DFT results

Task: estimate the PBE+D3 result for cubic In3Lu(111) [Pm-3m, #221] (t_film = 10.3 Å) (remark: doubtful).
Answer: electronic DOS in a window of about ±0.2 eV centered on the Fermi energy 0.469 states/eV per atom

Task: estimate the LDA result for FeB-type TiSi(001) (t_film = 9.9 Å).
Answer: electronic DOS in a window of about ±0.2 eV centered on the Fermi energy 0.812 states/eV per atom

Q: What does PW91 give for orthorhombic Al3InCu2(110) [Fmm2, #42] (t_film = 6.6 Å) (remark: doubtful)?
A: The electronic DOS in a window of about ±0.2 eV centered on the Fermi energy is 0.312 states/eV per atom.

Q: What does LDA give for tetragonal Cr2MoNbN2(110) [P4mm, #99] (t_film = 6.4 Å) (remark: doubtful)?
A: The electronic DOS in a window of about ±0.2 eV centered on the Fermi energy is 0.799 states/eV per atom.

Q: What does LDA give for oP10-FeB4(010) (t_film = 13.2 Å)?
A: The electronic DOS in a window of about ±0.2 eV centered on the Fermi energy is 0.240 states/eV per atom, the spin polarisation in the vicinity of the Fermi level is -4.96 % and the maximum local spin moment is 0.266 Bohr magnetons.

Q: What does PBE+D3(BJ) give for a 2D sheet of orthorhombic FeMnSeTe [Pmm2, #25] (1-layer-thick film)?
A: The electronic DOS in a window of about ±0.2 eV centered on the Fermi energy is 0.636 states/eV per atom, the spin polarisation in the vicinity of the Fermi level is 53.66 % and the maximum local spin moment is 2.118 Bohr magnetons.

Q: What does r2SCAN give for orthorhombic Al3Ni2Ru(100) [Cmmm, #65] (t_film = 6.1 Å)?
A: The electronic DOS in a window of about ±0.2 eV centered on the Fermi energy is 0.589 states/eV per atom.

Task: estimate the r2SCAN result for the (001) surface of CrSi [P213] (4.5 Å film) (remark: doubtful).
Answer: electronic DOS in a window of about ±0.2 eV centered on the Fermi energy 0.473 states/eV per atom

Q: What does PBE give for the (111) surface of NiAg3 [Pm-3m] (6.9 Å film) (remark: doubtful)?
A: The electronic DOS in a window of about ±0.2 eV centered on the Fermi energy is 0.486 states/eV per atom.

Q: What does PBE give for tetragonal Au2Sc [I4/mmm, #139]?
A: The electronic DOS in a window of about ±0.2 eV centered on the Fermi energy is 0.366 states/eV per atom and the avg. Fermi velocity vF is 5.694 10⁵ m/s.

Task: estimate the LDA result for cubic Ru2NbTi(110) [Fm-3m, #225] (t_film = 8.7 Å) (remark: doubtful).
Answer: electronic DOS in a window of about ±0.2 eV centered on the Fermi energy 0.710 states/eV per atom

Task: estimate the PBEsol result for trigonal Si2CGe [P3m1, #156].
Answer: electronic DOS in a window of about ±0.2 eV centered on the Fermi energy 0.253 states/eV per atom and avg. Fermi velocity vF 5.425 10⁵ m/s

Q: What does PBEsol give for orthorhombic CoFeMn(100) [Fmm2, #42] (t_film = 4.1 Å) (remark: doubtful)?
A: The electronic DOS in a window of about ±0.2 eV centered on the Fermi energy is 1.384 states/eV per atom, the spin polarisation in the vicinity of the Fermi level is -35.48 % and the maximum local spin moment is 3.487 Bohr magnetons.

Q: What does r2SCAN give for hexagonal ZrN(10-10) [P6_3/mmc, #194] (t_film = 11.0 Å)?
A: The electronic DOS in a window of about ±0.2 eV centered on the Fermi energy is 0.377 states/eV per atom.

Task: estimate the PBE result for hexagonal MoWSb2(11-20) [P-6m2, #187] (t_film = 3.6 Å).
Answer: electronic DOS in a window of about ±0.2 eV centered on the Fermi energy 1.732 states/eV per atom

Q: What does PBE give for La2Sb [I4/mmm]?
A: The electronic DOS in a window of about ±0.2 eV centered on the Fermi energy is 1.324 states/eV per atom.

Q: What does LDA give for monoclinic Ni2GeSi(010) [P2_1/m, #11] (t_film = 6.8 Å)?
A: The electronic DOS in a window of about ±0.2 eV centered on the Fermi energy is 0.444 states/eV per atom.

Q: What does PBEsol+SOC give for a (0001) thin film of Zn (≈7-Å-thick layer)?
A: The electronic DOS in a window of about ±0.2 eV centered on the Fermi energy is 0.219 states/eV per atom.

Q: What does PBE give for tetragonal Cu2Co(001) [I4/mmm, #139] (t_film = 22.5 Å)?
A: The electronic DOS in a window of about ±0.2 eV centered on the Fermi energy is 0.848 states/eV per atom, the spin polarisation in the vicinity of the Fermi level is -61.45 % and the maximum local spin moment is 1.674 Bohr magnetons.

Q: What does PBEsol give for monoclinic NbAsP(100) [C2/m, #12] (t_film = 15.8 Å)?
A: The electronic DOS in a window of about ±0.2 eV centered on the Fermi energy is 0.314 states/eV per atom.

Q: What does PBEsol give for the (010) surface of CoNiCu [Imm2] (3.5 Å film)?
A: The electronic DOS in a window of about ±0.2 eV centered on the Fermi energy is 1.288 states/eV per atom, the spin polarisation in the vicinity of the Fermi level is -75.03 % and the maximum local spin moment is 1.789 Bohr magnetons.

Task: estimate the rev-vdW-DF2 result for monoclinic Hf2SSe2Te [Pm, #6].
Answer: electronic DOS in a window of about ±0.2 eV centered on the Fermi energy 0.118 states/eV per atom

Task: estimate the LDA result for a 2D sheet of trigonal ZrSeTe [P3m1, #156] (3 layers thick).
Answer: electronic DOS in a window of about ±0.2 eV centered on the Fermi energy 0.253 states/eV per atom

Q: What does PBE give for the (001) surface of PtNi3 [C2/c] (7.3 Å film)?
A: The electronic DOS in a window of about ±0.2 eV centered on the Fermi energy is 1.721 states/eV per atom, the spin polarisation in the vicinity of the Fermi level is -77.34 % and the maximum local spin moment is 0.833 Bohr magnetons.

Q: What does r2SCAN give for hexagonal HfN(10-10) [P6_3/mmc, #194] (t_film = 10.9 Å)?
A: The electronic DOS in a window of about ±0.2 eV centered on the Fermi energy is 0.365 states/eV per atom.

Task: estimate the PBE result for the (010) surface of Pt2GeSi [P21/m] (3.6 Å film).
Answer: electronic DOS in a window of about ±0.2 eV centered on the Fermi energy 0.598 states/eV per atom

Q: What does RPBE give for orthorhombic MnLaSi2(001) [Cmcm, #63] (t_film = 6.0 Å)?
A: The electronic DOS in a window of about ±0.2 eV centered on the Fermi energy is 0.496 states/eV per atom, the spin polarisation in the vicinity of the Fermi level is -31.13 % and the maximum local spin moment is 3.135 Bohr magnetons.

Task: estimate the PBE result for hexagonal NbTa5N6(10-10) [P-62m, #189] (t_film = 13.5 Å).
Answer: electronic DOS in a window of about ±0.2 eV centered on the Fermi energy 0.360 states/eV per atom

Task: estimate the PBE result for cubic Ni3Si(111) [Pm-3m, #221] (t_film = 8.1 Å).
Answer: electronic DOS in a window of about ±0.2 eV centered on the Fermi energy 1.029 states/eV per atom

Task: estimate the PW91 result for the (100) surface of Li2AuNiO4 [I-4m2] (6.5 Å film).
Answer: electronic DOS in a window of about ±0.2 eV centered on the Fermi energy 0.353 states/eV per atom

Task: estimate the WC result for tetragonal NiCoHfSi2(100) [I-4m2, #119] (t_film = 7.5 Å).
Answer: electronic DOS in a window of about ±0.2 eV centered on the Fermi energy 0.769 states/eV per atom

Q: What does vdW-DF-cx give for tetragonal AlCo2Ti(110) [P4/mmm, #123] (t_film = 8.3 Å)?
A: The electronic DOS in a window of about ±0.2 eV centered on the Fermi energy is 0.453 states/eV per atom.